Calculated properties

Within r2SCAN, Ag6LaZn2 in P4/mmm, no. 123 is found to have a theoretical bandgap of 0.00 eV.
Within HSE06, AcFeSbO6 in P-31c is found to have a size of the largest magnetic moment inside any iron atomic sphere of 3.37 Bohr magnetons and a size of the largest magnetic moment inside any oxygen atomic sphere of 0.11 Bohr magnetons.